DFT results

[DFT-r2SCAN] tetragonal Ru₂Al₃ [No. 139], point defect V_Al (remark: not checked against measurements; uses lower magnetic states in which it wasn't relaxed): migration volume (in the basal plane) = 0.3 Å³, Vineyard attempt frequency (in the basal plane) = 8.2 THz, magnitude of the saddle's imaginary frequency (in the basal plane) = 4.6 THz
[rev-vdW-DF2] EtCOOH adsorbed on TiN(111), with a full layer of O in the places of the next N, molecular adsorption, coverage 1.08 nm⁻² (remark: not checked against measurements; an idealized termination; at best metastable, as a reacted form is lower in r2SCAN+rVV10; a bond of the surface opens): adsorption energy (negative if bound) = -0.72 eV
[DFT-r2SCAN] Σ5 (001) twist grain boundary in fcc Cu (remark: this method missed its lab check): grain boundary energy = 0.824 J/m², excess volume per area = 0.30 Å
[r²SCAN+rVV10] hybrid organosilica glass (SiCOH) with CH₂ substituted for one in four bridging oxygens (simulation cell Si₃₂C₁₆O₄₈H₃₂), reaction Si-C + H2 → Si-H + H-C of one molecule with one Si-C bond, single representative site, Si-C length 1.88 Å, attacked Si coordination 2 O + 2 C, leaving C coordination 2 H + 2 Si, angles at C of 107, 108 and 118 deg to the bond, intact molecule beside it (remark: the glass is a bond-switching model): Bader charge of the attacked Si = 3.03 e, Bader charge of the leaving C = -1.45 e, Bader charge of the molecule's attacking H = 0.01 e, Bader charge of the transferred H = -0.01 e
[PBEsol (partly with r²SCAN force constants) + T-matrix and Boltzmann transport] 3C-SiC [F-43m], Y on C's site, charge +3, Y relaxed off the site, no free-carrier scattering, 1e20 defects/cm³ (remark: the same calculation in r2SCAN missed its lab check on dopants that give free carriers; the defect's scattering is probably a little low; from a small supercell, whose images affect the defect strongly): mean phonon-defect scattering rate from the force-constant change alone (2 THz) = 0.70 ns⁻¹, mean phonon-defect scattering rate from the force-constant change alone (3 THz) = 9.0 ns⁻¹, mean phonon-defect scattering rate from the force-constant change alone (4 THz) = 210 ns⁻¹, mean phonon-defect scattering rate from the force-constant change alone (6 THz) = 170 ns⁻¹, mean phonon-defect scattering rate from the force-constant change alone (8 THz) = 210 ns⁻¹, mean phonon-defect scattering rate from the force-constant change alone (12 THz) = 190 ns⁻¹
[rev-vdW-DF2] dissociation of adsorbed CH₂NH₂ into adsorbed CHNH₂ and H on Ir(111) (remark: this method missed its lab check): activation barrier from the adsorbed reactant = 0.51 eV
[DFT-r2SCAN] the asymmetric 35.4° grain boundary (1 -4 1)/(-11 -4 5) (Σ27) in fcc Rh (remark: not checked against measurements): grain boundary energy = 1.65 J/m²
[DFT-HSE06] orthorhombic Ti₃B₄ [No. 71] (remark: not checked against measurements): product ρλ of resistivity and mean free path (constant mean free path, along a) = 8.79 ×10⁻¹⁶ Ω m², product ρλ of resistivity and mean free path (constant mean free path, along b) = 20.6 ×10⁻¹⁶ Ω m², product ρλ of resistivity and mean free path (constant mean free path, along c) = 24.7 ×10⁻¹⁶ Ω m², product ρλ of resistivity and mean free path (constant mean free path, averaged over directions) = 14.8 ×10⁻¹⁶ Ω m²
[LAK on r²SCAN geometries] InGaZnO₄ in the amorphous state, O atom (bonded to 1 In and 3 Ga; 3.09 Å from the defect) at interstitial H (charge -1; as H on metal; nearest metals Ga at 1.6 Å, Zn at 1.8 Å, Zn at 2.9 Å, Ga at 3.1 Å and Zn at 3.5 Å) (remark: such values missed their lab check; a learned potential made the glass; usually not the lowest form at this charge; includes a lasting rearrangement of the glass; the sign means little, as η is near 1): quadrupole coupling C_Q of ¹⁷O = -2.54 MHz
[ωB97M-V//ωB97X-D3(BJ)] gaseous GeBrI3, name: bromotriiodogermane: I 5p share of the extra electron's orbital in the relaxed anion = 59 %, Ge 4s share of the extra electron's orbital in the relaxed anion = 29 %, Br 4p share of the extra electron's orbital in the relaxed anion = 8 %, root-mean-square radius of the extra electron's orbital in the relaxed anion = 2.9 Å
[r²SCAN + dilute-defect thermodynamics] cubic NiAl [No. 221], point defect Ni_Al (remark: not checked against measurements): effective formation energy at low temperature (stoichiometric crystal) = 0.68 eV
[rev-vdW-DF2] chlorine loss from adsorbed SiCl₂N(CH₃)₂ (SiCl₂N(CH₃)₂* → SiClN(CH₃)₂* + Cl*) on the Si/Ti-terminated C54-TiSi₂(131) slab with bulk axes a < b < c (remark: this method missed its lab check; a reactant or product has no intact minimum): activation barrier from the adsorbed reactant = 0.02 eV
[DFT-r2SCAN] amorphous oxide with a metal composition of In:Ga:Zn = 5:1:3, In atom (bonded to 5 O; 3.37 Å from the defect) at interstitial H (charge +1; as a hydroxyl; nearest metals Zn at 2.4 Å, In at 2.5 Å, In at 2.8 Å, In at 3.0 Å and In at 3.1 Å) (remark: not checked against measurements; a learned potential made the glass; without the cell's charged background, about 0.2 eV higher per unit of positive charge; with the core hole its sign may differ): initial-state In 1s binding-energy shift (relative to its element's mean in the defect-free film) = -0.02 eV, initial-state In 1s binding-energy shift (relative to the same atom without the defect) = 0.10 eV
[DFT-r2SCAN] orthorhombic PtSi, relaxed using the r2SCAN functional, b the shortest axis and c the longest (remark: the lattice has imaginary phonons at 295 K in one or more functionals): ballistic conductance per area (across the (001) plane) = 0.398 ×10¹⁵ S/m², ballistic conductance per area (across the (100) plane) = 0.455 ×10¹⁵ S/m², ballistic conductance per area (across the (010) plane) = 0.429 ×10¹⁵ S/m², ballistic conductance per area (across the (110) plane) = 0.439 ×10¹⁵ S/m², ballistic conductance per area (across the (101) plane) = 0.453 ×10¹⁵ S/m², ballistic conductance per area (across the (011) plane) = 0.437 ×10¹⁵ S/m²
[r²SCAN+rVV10] bare Mo(110), reaction SiH4 → SiH3* + H* (dissociative adsorption), 1.12 nm² cell (remark: not checked against measurements): adsorption energy before reaction (negative if bound) = -2.78 eV, reaction energy (from the separated reactants to the product) = -3.16 eV, reaction energy (from the separated reactants to the product, at the best site found) = -3.23 eV
[r²SCAN+rVV10] Hf₀.₅Zr₀.₅O₂:Sc (Pca2₁, 12.5% cation-site substitution, 3.12% of O sites vacant for charge balance), (001) film, 0% biaxial strain, Hf₁₄Zr₁₄Sc₄O₆₂ SQS cell, single domain, axis 1 = long axis, axis 3 ∥ P (fluorite reference) (remark: not checked against measurements): elastic constant C11 = 332 GPa, elastic constant C22 = 397 GPa, elastic constant C33 = 408 GPa, elastic constant C23 = 135 GPa, elastic constant C13 = 109 GPa, elastic constant C12 = 145 GPa
[DFT (LDA)] TiO₂ in the rutile structure with Sn occupying 6 of the Ti sites in 8 formula units, one quasi-random cell, stress-free, space group Imm2, the ideal rutile cell's axes a ≤ b, single domain at 0 K and fixed strain (remark: the same calculation in r2SCAN+rVV10 missed its lab check; a very soft mode makes the permittivity uncertain along one axis; functionals disagree over twofold along one direction; functionals disagree on whether it's polar; undoped rutile TiO2 comes out much too soft): lowest principal static permittivity = 17.1, middle principal static permittivity = 21.1, highest principal static permittivity = 314
[optB88-vdW//rev-vdW-DF2] the reaction SiBr3Cl* → SiBr2Cl* + Br* on Si-terminated TaSi2(10-12) (remark: not checked against measurements): reaction energy (each species adsorbed separately) = -1.21 eV
[HSE06 (partly with r²SCAN force constants) + Boltzmann transport (3- and 4-phonon and isotope scattering)] c-BN, calculated under the RTA at a temperature of 300 K: phonon mean free path (below which 10% of the heat is carried) = 78 nm, phonon mean free path (below which 50% of the heat is carried) = 330 nm, phonon mean free path (below which 90% of the heat is carried) = 5600 nm
[ωB97X-D3(BJ)] gaseous LaCl3⁺, doublet, cation of: lanthanum trichloride: harmonic wavenumber (mode 1 of 6 in ascending order) = 50 cm-1, harmonic wavenumber (mode 2 of 6 in ascending order) = 60 cm-1, harmonic wavenumber (mode 3 of 6 in ascending order) = 217 cm-1, harmonic wavenumber (mode 4 of 6 in ascending order) = 235 cm-1, harmonic wavenumber (mode 5 of 6 in ascending order) = 339 cm-1, harmonic wavenumber (mode 6 of 6 in ascending order) = 393 cm-1
[transition-state theory on ωB97M-V//r²SCAN+rVV10 with a CCSD(T) cluster correction] chlorine-terminated Si(110) surface, reaction SiCl2(g) + Cl* → SiCl3* (insertion in a surface bond) at a surface Si atom, lateral cell area of 1.25 nm² (remark: not checked against measurements; includes the strain of a crowded layer): log10 of the rate constant of crossing the barrier in s⁻¹ (from the adsorbed state, 800 °C) = 4.5, log10 of the rate constant of crossing the barrier in s⁻¹ (from the adsorbed state, 1000 °C) = 5.6
[DFT-HSE06] α-quartz SiO₂ [No. 154], B_Si–Hᵢ pair, charge -1, spin 1/2, about C1 symmetry, nucleus: O with 2 Si at 1.60 to 1.61 Å, 2.38 Å from the atom with the most spin (remark: this charge is never the stable one): isotropic ¹⁷O hyperfine coupling a = -25.1 MHz, axial ¹⁷O hyperfine coupling b (A∥ = a + 2b) = -3.53 MHz, quadrupole coupling eQVzz/h of ¹⁷O = -5.60 MHz, field-gradient asymmetry η = 0.12, net spin on the atom (in its Voronoi cell) = 0.020 electrons, net s spin on the atom (in its PAW sphere) = 0.003 electrons
[transition-state theory with Eckart tunneling on r²SCAN-D4//ωB97X-D3(BJ)] gas-phase reaction WF6 + Si(CH3)(OSiH3)3 → W(CH3)F5 + SiF(OSiH3)3, second reactant: a molecular model of a methyl; surface modeled: a low-k organosilicate (remark: not checked against measurements): log10 of the rate constant in cm³ molecule⁻¹ s⁻¹ (100 °C, high-pressure limit) = -46.2, log10 of the rate constant in cm³ molecule⁻¹ s⁻¹ (200 °C, high-pressure limit) = -39.9, log10 of the rate constant in cm³ molecule⁻¹ s⁻¹ (300 °C, high-pressure limit) = -35.7, log10 of the rate constant in cm³ molecule⁻¹ s⁻¹ (400 °C, high-pressure limit) = -32.8
[DFT-r2SCAN] amorphous oxide with a metal composition of In:Ga:Zn = 1:1:4, Zn atom (bonded to 5 O; 3.78 Å from the defect) at interstitial H (charge -1; as H on metal; nearest metals Zn at 1.7 Å, Zn at 1.8 Å, Zn at 2.2 Å, Zn at 2.7 Å and Zn at 2.9 Å) (remark: such values missed their lab check; a learned potential made the glass; usually not the lowest form at this charge): quadrupole coupling C_Q of ⁶⁷Zn = 27.0 MHz, field-gradient asymmetry η = 0.43